Calculated properties

PBEsol predicts that Ca₂MgAg₄Ga₃ (#115) has a bulk modulus of 59 GPa.

BEEF-vdW gives ordered Cd₀.₆Hg₀.₄Te (#44) a bulk modulus of 31 GPa.

PET-OMat-S (machine-learned potential) gives Zr₃In₂ (#166) a bulk modulus of 91 GPa.

HSEsol predicts that SrCuGa (#194) has a bulk modulus of 42 GPa.

LDA gives Au₂WS₄ (#121) a bulk modulus of 43 GPa.

SevenNet-0 (machine-learned potential) gives VCu₃ (#194) a bulk modulus of 154 GPa.

PET-OMat-S (machine-learned potential) predicts that Ru₅RhAl₆ (#65) has a bulk modulus of 194 GPa.

rVV10 predicts that C₃H₃IN₂O₃ (#11) has a bulk modulus of 14 GPa.

HSE06 gives LuScO₃ (#161) a bulk modulus of 169 GPa.

HSE06 gives TaRuPt₄ (#216) a bulk modulus of 256 GPa.

SevenNet-l3i5+D3(BJ) (machine-learned potential) predicts that Na₂H₄InO₄F (#129) has a bulk modulus of 31 GPa.

PBEsol predicts that Au₂MgSiS₃Se (#8) has a bulk modulus of 54 GPa.

SevenNet-l3i5 (machine-learned potential) gives BaSrCa₂Bi₂O (#107) a bulk modulus of 37 GPa.

CHGNet 0.3.0 (machine-learned potential) gives Sr₂OsZnO₆ (#12) a bulk modulus of 128 GPa.

SevenNet-0 (machine-learned potential) predicts that Cs₄RbAuO₂Te (#123) (lattice parameters set to Cs₄RbAuO₂Se values) has a bulk modulus of 18 GPa.

r2SCAN predicts that ZrNiAgSi₂ (#119) has a bulk modulus of 156 GPa.

MACE-MPA-0 (machine-learned potential) predicts that CuRhSnSe₄ (#74) has a bulk modulus of 66 GPa.

PET-OMat-S (machine-learned potential) predicts that Ta₄SnC₂As (#187) has a bulk modulus of 181 GPa.

r2SCAN gives Cr₄Zn₂CS (#164) (remark: not the ground state; doubtful: it relaxed to a cell whose proportions differ from the given one's by over 8%) a bulk modulus of 91 GPa.

PBEsol predicts that KAg₂AsO₄ (#23) has a bulk modulus of 59 GPa.

PBEsol predicts that NaInAs (#12) has a bulk modulus of 30 GPa.

MACE-MPA-0 (machine-learned potential) gives Zn₂Ge₂As₃P (#5) a bulk modulus of 67 GPa.

As measured, MgSiO3 (Cmcm) has a bulk modulus of 248 GPa (post-perovskite, zero-pressure value from equation-of-state fit to high-pressure data, laser-heated diamond anvil cell). SevenNet-0 (machine-learned potential) gives MgSiO3 post-perovskite (Cmcm) a bulk modulus of 121 GPa.

r2SCAN predicts that Nb₂CoCu (#139) has a bulk modulus of 189 GPa.

PET-OMat-S (machine-learned potential) gives Mg₃NbIr₄ (#141) a bulk modulus of 167 GPa.

MACE-MPA-0 (machine-learned potential) predicts that Ir₃GaGe₂ (#191) has a bulk modulus of 188 GPa.

HSE06 predicts that LiZrRhPb (#216) has a bulk modulus of 130 GPa.

SevenNet-l3i5 (machine-learned potential) predicts that LaBi₂ (#65) has a bulk modulus of 51 GPa.

PET-OMat-S (machine-learned potential) predicts that ZrVCu2Sn4 (P4mm) has a bulk modulus of 86 GPa.

r2SCAN predicts that RbBeSb (#194) has a bulk modulus of 32 GPa.

r2SCAN predicts that CdZr₃O (#63) has a bulk modulus of 131 GPa.

Measurements on InN (Fm-3m) find a bulk modulus of 170 GPa (rocksalt). HSEsol predicts that rock-salt InN has a bulk modulus of 206 GPa.